Simulation summary

Q: What does PET-OMAD-S+D3(BJ) (machine-learned potential) give for AlGa3InSb5 (#160) (+1% isotropic strain within the (0001) plane)?
A: The energy difference ΔE with respect to the unstrained lattice is 1.835 meV atom⁻¹ and the avg. in-plane stress (+ = tension) is 1.014 GPa.

Q: What does HSE06@PBE give for Mg2Cd2SSeTe2 (Pmm2)?
A: The theoretical band gap Eg is 1.84 eV.

Q: What does GGA-PBE give for Co2Ni2SiGe (P3m1) (remark: doubtful)?
A: The formation energy is -0.24 eV/atom.

Q: What does rev-vdW-DF2 give for TiWSe4 (#187) (remark: doubtful)?
A: The electronic density of states near the Fermi level (within about 0.2 eV) is 0.222 states/eV per atom.

Q: What does PET-MAD-S 1.6+D3(BJ) (machine-learned potential) give for BiScLi2S4 (#12)?
A: The volume is 19.2 Å³ per atom.

Task: estimate the r²SCAN result for Ti2ZrO6 (#21) (P = 1.5 GPa).
Answer: theoretical minimum direct band gap 4.410 eV

Task: estimate the HSE06@PBE result for Ge3Si3N8 (#5) (uniaxially strained by +2.4% along [001]).
Answer: theoretical band gap Eg 4.68 eV

Q: What does PBE+SOC give for AlBNP (Pm)?
A: The electronic density of states near the Fermi level (within about 0.2 eV) is 0.106 states/eV per atom.